First-principles data

| compound | symmetry | case | theory | remark | result | experimental value |
|---|---|---|---|---|---|---|
| Ta2W2Mo | R-3m | (10-11) slab, 11.3 Å thin film | WC | - | electronic density of states near the Fermi level (within about 0.2 eV) 0.843 states/eV per atom | - |
| Zr4VCN4 | I4mm | (110) surface, 9.0 Å film | r²SCAN+rVV10 | - | electronic density of states near the Fermi level (within about 0.2 eV) 0.288 states/eV per atom; DOS spin polarization near EF 31.60 %; maximum local spin moment 1.685 μ_B | - |
| NaFeP | P4/nmm | (101) slab, 6.5 Å thin film | DFT (r2SCAN) | - | electronic density of states near the Fermi level (within about 0.2 eV) 0.263 states/eV per atom; DOS spin polarization near EF -14.26 %; maximum local spin moment 2.121 μ_B | - |
| TiCo2P2 | P-3m1 | (11-20) slab, 7.2 Å thin film | DFT (r2SCAN) | - | electronic density of states near the Fermi level (within about 0.2 eV) 0.971 states/eV per atom | - |
| ZrPtGe | Pnma | (001) slab, 7.7 Å thin film | DFT (r2SCAN) | - | electronic density of states near the Fermi level (within about 0.2 eV) 0.601 states/eV per atom | - |
| RuPtP | - | (110) film, thickness: approx. 8 Å | HISS+SOC | - | electronic density of states near the Fermi level (within about 0.2 eV) 0.339 states/eV per atom | - |
| TiRhSi | Pnma | (100) slab, 6.2 Å thin film | DFT (PBEsol) | - | electronic density of states near the Fermi level (within about 0.2 eV) 0.717 states/eV per atom | - |
| AgCu9 | C2/m | (010) slab, 7.2 Å thin film | hybrid DFT (HSE06) | doubtful | electronic density of states near the Fermi level (within about 0.2 eV) 0.240 states/eV per atom | - |
| Cu3In | I4/mmm | (100) surface, 5.7 Å film | DFT (PBEsol) | doubtful | electronic density of states near the Fermi level (within about 0.2 eV) 0.333 states/eV per atom | - |
| Zr2Co2Sn | Cmmm | (100) slab, 7.8 Å thin film | DFT (LDA) | - | electronic density of states near the Fermi level (within about 0.2 eV) 0.797 states/eV per atom | - |
| Ag2CuAl2 | R-3m | (10-11) slab, 4.9 Å thin film | DFT (LDA) | - | electronic density of states near the Fermi level (within about 0.2 eV) 0.460 states/eV per atom | - |
| GdAu2Si2 | I4/mmm | (100) slab, 8.5 Å thin film | hybrid DFT (HSE06) | - | electronic density of states near the Fermi level (within about 0.2 eV) 0.363 states/eV per atom; DOS spin polarization near EF 31.37 %; maximum local spin moment 7.241 μ_B | - |
| MoP2 | Cmc21 | (100) slab, 6.2 Å thin film | DFT (LDA) | - | electronic density of states near the Fermi level (within about 0.2 eV) 0.814 states/eV per atom | - |
| TbIr2Si2 | P4/nmm | - | r²SCAN+SOC | - | electronic density of states near the Fermi level (within about 0.2 eV) 0.472 states/eV per atom; maximum local spin moment 5.837 μ_B; maximum on-site orbital magnetic moment (absolute value) 0.418 μ_B | TbIr2Si2 (I, I4/mmm): ordered moment 8.1 μB (for Tb) |
| Hf3Zr3GaSb2 | P-62m | (10-10) slab, 13.0 Å thin film | hybrid DFT (HSE06) | - | electronic density of states near the Fermi level (within about 0.2 eV) 0.670 states/eV per atom | - |
| Ca2RhGeSn | C2/m | (010) slab, 6.6 Å thin film | DFT (r2SCAN) | - | electronic density of states near the Fermi level (within about 0.2 eV) 0.580 states/eV per atom | - |
| L12 TaRh3 | - | (111) slab, 13.3 Å thin film | DFT (PBEsol) | - | electronic density of states near the Fermi level (within about 0.2 eV) 0.790 states/eV per atom | - |
| Au2Al | Cmc21 | (010) surface, 13.3 Å film | DFT (r2SCAN) | - | electronic density of states near the Fermi level (within about 0.2 eV) 0.255 states/eV per atom | - |
| UFeAs2 | P4/nmm | (100) slab, 3.9 Å thin film | DFT (LDA) | - | electronic density of states near the Fermi level (within about 0.2 eV) 1.261 states/eV per atom; maximum local spin moment 0.000 μ_B | - |
| Co3Ag3Cu | R3m | (11-20) slab, 6.7 Å thin film | DFT (PBEsol) | - | electronic density of states near the Fermi level (within about 0.2 eV) 0.784 states/eV per atom; DOS spin polarization near EF -61.15 %; maximum local spin moment 1.868 μ_B | - |
| ZrRu2Si2 | - | (100) film, around 8 Å in thickness, indices relative to the ordered structure's axes, outermost Ru exchanged for Ni | DFT (r2SCAN) | - | electronic density of states near the Fermi level (within about 0.2 eV) 0.564 states/eV per atom; DOS spin polarization near EF 7.68 %; maximum local spin moment 0.286 μ_B | - |
| BaCuSn | C2/m | - | DFT (r2SCAN) | - | electronic density of states near the Fermi level (within about 0.2 eV) 0.577 states/eV per atom | - |
| CrCo5 | Cm | - | DFT (r2SCAN) | doubtful | electronic density of states near the Fermi level (within about 0.2 eV) 0.896 states/eV per atom; DOS spin polarization near EF -38.45 %; isotropic shear modulus μ (Hill approximation) 100.7 GPa; polycrystalline Young's modulus (Hill) 253.7 GPa; maximum local spin moment 2.376 μ_B; Poisson's ratio (Hill) 0.260 | - |
| LaY2Cu | P4/mmm | - | mBEEF | - | electronic density of states near the Fermi level (within about 0.2 eV) 1.258 states/eV per atom; Fermi velocity averaged over the Fermi surface 2.999 10⁵ m/s | - |
| CaMg5Ag2 | Immm | (010) slab, 13.0 Å thin film | mBEEF | - | electronic density of states near the Fermi level (within about 0.2 eV) 0.538 states/eV per atom | - |
| La8AgCu2 | C2/m | (110) surface, 14.9 Å film | N12 | - | electronic density of states near the Fermi level (within about 0.2 eV) 1.510 states/eV per atom | - |
| LaRhAl2 | Cmcm | (001) slab, 10.9 Å thin film | v2-sregTM | - | electronic density of states near the Fermi level (within about 0.2 eV) 0.645 states/eV per atom | - |
| PtPdNi2 | R3m | (11-20) slab, 8.0 Å thin film | DFT (r2SCAN) | doubtful | electronic density of states near the Fermi level (within about 0.2 eV) 0.792 states/eV per atom | - |
| PtAl3 | Pnma | (100) surface, 6.8 Å film | DFT (LDA) | - | electronic density of states near the Fermi level (within about 0.2 eV) 0.203 states/eV per atom | - |
| BaAg2Sb2 | P4/nmm | (110) surface, 9.5 Å film | PBEsol+D3(BJ) | - | electronic density of states near the Fermi level (within about 0.2 eV) 0.466 states/eV per atom | - |
| RuIr2Co2 | - | (0001) film, about 10 Å thick (on the ordered crystal's own axes) | BEEF-vdW | - | electronic density of states near the Fermi level (within about 0.2 eV) 1.534 states/eV per atom; DOS spin polarization near EF -16.59 %; maximum local spin moment 1.609 μ_B | - |
| CaSn2Bi2 | Cmcm | (001) slab, 6.9 Å thin film | hybrid DFT (HSE06) | - | electronic density of states near the Fermi level (within about 0.2 eV) 0.435 states/eV per atom | - |